| Compound | Symmetry | System | Method | Remark | Result |
|---|---|---|---|---|---|
| CH2C(O)CHC(CH2)O* -> CH2CCHC(CH2)O* + O* on PtSi(011) with Si termination, in the b < a < c setting | - | - | harmonic transition-state theory on r²SCAN+rVV10//rev-vdW-DF2 | the same calculation in rev-vdW-DF2 missed its lab check on barriers; the barrier may be too low, as DFT didn't follow the whole path | log10(k1/s⁻¹), forward step, T = 200 °C -2.8; log10(k1/s⁻¹), forward step, T = 300 °C 0.3; log10(k1/s⁻¹), forward step, T = 400 °C 2.5 |
| AlN(0001) with 0.75 ML NH2 and 0.25 ML NH3 on the top-layer Al sites | - | etch step *Al + *NH2 + HI(g) → *Al-I + NH3(g) (HI turning NH2 into NH3), A_cell = 1.00 nm² | HSE06-D3(BJ)//r²SCAN+rVV10 | not checked against measurements; a better way to the gas may need less; other bonds change too; the polar slab has an unscreened field | desorption energy of the gas-phase product 1.92 eV |
| the reaction MoOCl4* → MoOCl3* + Cl* on Mo(110) precovered with 6.2 O per nm² | - | 1.12 nm² cell | harmonic transition-state theory on rev-vdW-DF2 | this method missed its lab check on clean surfaces' barriers; an adsorbed state may be short-lived; it may split as it lands; no saddle, as the path falls straight to the products; may be too fast, as any rise to the separated fragments isn't counted | log10(k1/s⁻¹), forward step, T = 200 °C 10.7; log10(k1/s⁻¹), forward step, T = 300 °C 10.9; log10(k1/s⁻¹), forward step, T = 400 °C 11.1 |
| the reaction CHNH2* → CNH2* + H* on Al/Ir-terminated IrAl(110) | - | - | rev-vdW-DF2 | - | dTS(C-H), breaking bond 1.30 Å; magnitude of the imaginary frequency at the transition state in the rigid-slab approximation 274 cm-1; q_Bader(ads) at the TS -0.14 e; zero-point vibrational energy correction to the forward reaction barrier -0.14 eV |
| bimolecular gas-phase exchange ScBr3 + AlI3 → ScBr2I + AlBrI2 | - | - | ωB97X-D3(BJ) | - | entropy change of the reaction at 298 K and 1 bar 18.2 J/(mol K); ZPE contribution to the enthalpy of reaction 0.2 kJ/mol |
| the aqueous cleavage of the Si-H bond of Si(NH2)3-H (a cluster model of hydrogen-rich nitride or polysilazane) by water | - | 3 further explicit waters, in pure water, an alternative to the lowest path found, associative path | ωB97M-V/C-PCM//B3LYP-D4 | this method missed its lab check | overall free-energy barrier ΔG‡ (25 °C, largest climb from the reactants or any earlier minimum) 90.6 kJ/mol |
| unsupported (-201) thin film of β-phase (C2/m) Ga2O3 with a thickness of 6 cation layers | - | indexed on a 12.2 × 3.0 × 5.8 Å cell, 2×1 cell, with 1 × (O replaced by 2 F) on each face per 45 Å² cell | r²SCAN+rVV10 | not checked against measurements | average net cation charge from Bader analysis in cation layer 1 from the surface, mean of both surfaces 1.97 e; average net cation charge from Bader analysis in cation layer 2 from the surface, mean of both surfaces 1.95 e; average net cation charge from Bader analysis in cation layer 3 from the surface, mean of both surfaces 1.95 e |
| amorphous InGaZnO4 | - | 15 O atoms (those within 4 Å of the defect) at an O vacancy holding two H (charge 0; as two H on metals; the missing O was bonded to 3 In and 1 Ga; nearest metals Ga at 1.7 Å, In at 2.1 Å, In at 2.3 Å, In at 2.6 Å and Zn at 3.4 Å) | r2SCAN meta-GGA | not checked against measurements; a learned potential made the glass | site-averaged initial-state O 1s CLBE shift relative to the same sites without the defect 0.02 eV |
| dissociation of an isolated IrO2H molecule into IrO2 and H⁻ upon capture of a free electron | - | - | B2GP-PLYP-D3(BJ)//ωB97X-D3(BJ) | not checked against measurements | thermochemical threshold Eth(0 K) 2.97 eV |
| elementary step Ta(CH3)Cl* + * → TaCl* + CH3* on Si-terminated TaSi2(10-12) | - | - | optB88-vdW//rev-vdW-DF2 | this method puts whole depositions too far uphill | surface reaction energy ΔE, each adsorbate in its own cell -0.45 eV |
| PO* on Ru(10-15) | - | - | RPBE//rev-vdW-DF2 | the same calculation in rev-vdW-DF2 missed its lab check | formation energy (gas-phase references: H2O, PH3, H2) -2.03 eV |
| HBr* on W(110) | - | - | rev-vdW-DF2 | - | shortest Br–W bond length between adsorbate and surface 2.76 Å; length of the Br–H bond in the adsorbed state 1.46 Å |
| the reaction SiHN(C(CH3)(NCH3))(CH3)* → SiN(C(CH3)(NCH3))(CH3)* + H* on Si-terminated MnP-type RhSi(011) (axes b < a < c) | - | - | harmonic transition-state theory on r²SCAN+rVV10//rev-vdW-DF2 | the same calculation in rev-vdW-DF2 missed its lab check on barriers | log10(k1/s⁻¹), forward step, T = 200 °C 9.5; log10(k1/s⁻¹), forward step, T = 300 °C 10.2; log10(k1/s⁻¹), forward step, T = 400 °C 10.6; base-10 logarithm of the per-site reverse rate constant in s⁻¹ at 300 °C and unit coverages 10.0 |
| the reaction Co(C2H5)Cl* → Co(C2H4)Cl* + H* on Co(0001) | - | - | optB88-vdW//rev-vdW-DF2 | this method puts whole depositions too far uphill | surface reaction energy ΔE, each adsorbate in its own cell -0.31 eV |
| Si42C10O64 model of amorphous silicon oxycarbide containing 9 at.% carbon and no hydrogen | - | reaction Si-O + NH3 → Si-NH2 + H-O of one molecule with one Si-O bond, at one 1.68 Å bond selected for low transition-state and product energies, attacked Si coordinated by 3 O and 1 C, leaving O by 2 Si, Si–O–Si angle 125° | r²SCAN+rVV10 | the glass is a bond-switching model | calculated HOMO–LUMO gap at Γ of the initial molecule-free cell 5.45 eV; calculated Eg(Γ) of the cell in the reactant complex 5.44 eV; calculated band gap Eg at Γ for the transition structure 5.34 eV; calculated band gap Eg of the simulation cell (Γ point, product) 5.62 eV |
| Si | Fd-3m | interstitial Fe at the intrinsic stacking fault on (111), charge 0 | PBEsol on r²SCAN geometries | not checked against measurements | segregation energy at the lowest-energy site in the fault (negative = bound) -0.219 eV |
| CH(ads) on CoSi(100) with Co/Si termination | - | - | rev-vdW-DF2 | this method missed its lab check | reaction energy of formation from gaseous CH4 and gaseous H2 1.26 eV |
| the gas-phase dissociative ionization e⁻ + SeO2F → SeOF⁺ + O + 2 e⁻ | - | - | CCSD(T)//ωB97X-D3(BJ) | not checked against measurements | thermochemical threshold Eth(0 K) 12.23 eV |
| the reaction RuCl(CO)3* → Ru(CO)3* + Cl* on Al-terminated RuAl(100) | - | - | RPBE//rev-vdW-DF2 | this method puts whole depositions too far uphill | surface reaction energy ΔE, each adsorbate in its own cell -1.81 eV |
| organosilicate glass (SiCOH) with one methyl group to each Si (modelled as Si22C22O33H66) | - | reaction Si-CH3 + HCl → Si-Cl + CH4 of one molecule with one Si-CH3 bond, at one 1.85 Å bond picked for a low product, with the attacked Si bonded to 2 O and 2 C, and the leaving C to 3 H and 1 Si at angles of 110°, 111° and 112° to the bond | r²SCAN+rVV10 | not checked against measurements; the glass is a bond-switching model | energy of the molecular precursor state relative to the gas-phase molecule plus the empty glass 0.01 eV |
| gas-phase dissociative electron attachment e⁻ + BH(OMe) → B(OMe) + H⁻ | - | - | B2GP-PLYP-D3(BJ)//ωB97X-D3(BJ) | not checked against measurements | thermochemical threshold Eth(0 K) 1.88 eV |
| C dangling bond with three Si back bonds near the interface of SiO2 on 4H-SiC{0001} polar faces | - | 0.8 Å into the 4H-SiC from interface 2, the C face, (000-1), of 4H-SiC against SiO2, total charge +1, reaction: among the atoms of C-H + H in a bond of the channel, a step that breaks C-H and Si-H and forms C-H and C-Si | HSE06 hybrid DFT | one path at one site in one model; a more direct path may be much lower; this method missed its lab check | energy of the transition state relative to the neutral dangling bond alone, H2 in the gas and a hole at the valence edge of 4H-SiC -0.99 eV |
| ZrO2:Gd (Pca2₁, 6.25% cation-site substitution, 1.56% of O sites vacant for charge balance) | - | Zr30Gd2O63 SQS (one configuration), (001) film strained biaxially by +2%, collective polarization reversal with role reversal of polar and spacer layers | r2SCAN meta-GGA | the same calculation in r2SCAN+rVV10 missed its lab check; real films switch at far lower fields | intrinsic switching field from the maximum slope of the energy path, forward 22.1 MV/cm; theoretical intrinsic coercivity from the steepest slope of the polarization-reversal path, backward 20.3 MV/cm |
| Si(OH)(NH2)(SiH3)2 + H2O2 → Si(OH)(NH2)(SiH3)(OSiH3) + H2O (in water) | - | 1 M undissociated species in pure water, implicit solvent only | ωB97M-V/C-PCM//B3LYP-D4 | checked against only a few measurements | Gibbs free energy of reaction at 25 °C -541.9 kJ/mol |